Simulation summary

CCSD(T)//ωB97X-D3(BJ) run on the gas-phase dissociation BCpCl2 → BCl2 + Cp (remark: not checked against measurements) finished: ΔE_diss(0 K) = 3.69 eV
ωB97M-V//ωB97X-D3(BJ) run on the gas-phase dissociation CuCp(thf) → CuCp + THF, thf: tetrahydrofuran (remark: not checked against measurements) finished: ΔE_diss(0 K) = 1.05 eV
B2GP-PLYP-D3(BJ)//ωB97X-D3(BJ) run on Sc + OH dissociation channel of the isolated Sc(OH) molecule (remark: not checked against measurements) finished: ΔE_diss(0 K) = 4.90 eV
ωB97M-V//ωB97X-D3(BJ) run on removal of one chlorine atom from an isolated InClBr molecule to leave InBr (remark: not checked against measurements) finished: ΔE_diss(0 K) = 1.93 eV
PBE0-D3(BJ)//ωB97X-D3(BJ) run on removal of one fluorine atom from an isolated MoO2FCl molecule to leave MoO2Cl (remark: not checked against measurements) finished: ΔE_diss(0 K) = 5.47 eV
CCSD(T)//ωB97X-D3(BJ) run on gas-phase dissociation AlH(NEt2) → Al(NEt2) + H (remark: not checked against measurements) finished: ΔE_diss(0 K) = 1.77 eV
ωB97M-V//ωB97X-D3(BJ) run on removal of one fluorine atom from an isolated SbF3 molecule to leave SbF2 (remark: not checked against measurements) finished: ΔE_diss(0 K) = 4.93 eV
ωB97M-V//ωB97X-D3(BJ) run on Os–H bond in gas-phase OsH (remark: not checked against measurements) finished: ΔE_diss(0 K) = 2.59 eV
PBE0-D3(BJ)//ωB97X-D3(BJ) run on removal of one iodine atom from an isolated LaI2 molecule to leave LaI (remark: not checked against measurements; includes a large, rough spin-orbit shift; a ground state's spin is unsure) finished: ΔE_diss(0 K) = 3.82 eV
PBE0-D3(BJ)//ωB97X-D3(BJ) run on the gas-phase dissociation AlH2(nPr) → AlH(nPr) + H (remark: not checked against measurements) finished: ΔE_diss(0 K) = 3.37 eV
r²SCAN-D4//ωB97X-D3(BJ) run on the gas-phase dissociation (SiF3)2O → SiF3O + SiF3, parent molecule: hexafluorodisiloxane (remark: not checked against measurements) finished: ΔE_diss(0 K) = 6.16 eV
r²SCAN-D4//ωB97X-D3(BJ) run on gas-phase dissociation IrCp(py) → IrCp + pyridine, py: pyridine (remark: not checked against measurements) finished: ΔE_diss(0 K) = 3.53 eV
PBE0-D3(BJ)//ωB97X-D3(BJ) run on removal of one bromine atom from an isolated FeOBr2 molecule to leave FeOBr (remark: not checked against measurements; the double hybrid and the other functionals disagree) finished: ΔE_diss(0 K) = 1.79 eV
B2GP-PLYP-D3(BJ)//ωB97X-D3(BJ) run on removal of one oxygen atom from an isolated Ir(O)H2 molecule to leave IrH2 (remark: not checked against measurements) finished: ΔE_diss(0 K) = 4.69 eV
r²SCAN-D4//ωB97X-D3(BJ) run on gas-phase dissociation SiH(NMe2) → SiH + NMe2 (remark: not checked against measurements) finished: ΔE_diss(0 K) = 3.86 eV
r²SCAN-D4//ωB97X-D3(BJ) run on the gas-phase dissociation AsH(SiH3) → As(SiH3) + H (remark: not checked against measurements) finished: ΔE_diss(0 K) = 2.92 eV
ωB97M-V//ωB97X-D3(BJ) run on gas-phase dissociation CoCl2(NHMe2) → CoCl(NHMe2) + Cl (remark: not checked against measurements) finished: ΔE_diss(0 K) = 3.75 eV
PBE0-D3(BJ)//ωB97X-D3(BJ) run on gas-phase dissociation Nb(NtBu)Br → NbBr + NtBu (remark: not checked against measurements) finished: ΔE_diss(0 K) = 5.27 eV
PBE0-D3(BJ)//ωB97X-D3(BJ) run on removal of one fluorine atom from an isolated SiHF2Br molecule to leave SiHFBr (remark: not checked against measurements) finished: ΔE_diss(0 K) = 6.48 eV
r²SCAN-D4//ωB97X-D3(BJ) run on gas-phase dissociation InMe(OH2) → InMe + H2O (remark: not checked against measurements) finished: ΔE_diss(0 K) = 0.26 eV
r²SCAN-D4//ωB97X-D3(BJ) run on gas-phase dissociation SiF2(NHMe) → SiF(NHMe) + F (remark: not checked against measurements) finished: ΔE_diss(0 K) = 4.74 eV
r²SCAN-D4//ωB97X-D3(BJ) run on gas-phase dissociation Ru(CNMe) → Ru + CNMe, CNMe: methyl isocyanide (remark: not checked against measurements; an atom's spin-orbit lowering may be too small) finished: ΔE_diss(0 K) = 2.19 eV
PBE0-D3(BJ)//ωB97X-D3(BJ) run on removal of one hydrogen atom from an isolated GaH2 molecule to leave GaH (remark: not checked against measurements) finished: ΔE_diss(0 K) = 1.68 eV
B2GP-PLYP-D3(BJ)//ωB97X-D3(BJ) run on gas-phase dissociation BaMe → Ba + CH3 (remark: not checked against measurements) finished: ΔE_diss(0 K) = 1.73 eV